Computed values

Al_N substitution in the TiN(001)/amorphous SiO2/TiN(001) sandwich containing 1.7 extra O per nm², at interface 1, 2.0 Å from the electrode's outer plane, bonded to 5 Ti, 8.6×10¹³ per cm² | DFT (PBEsol) (remark: one site in one model; the defect moves or rebonds away from this site; not checked against measurements) | formation energy at the electrode's Fermi level (against fcc Al and N2 molecules): 2.25 eV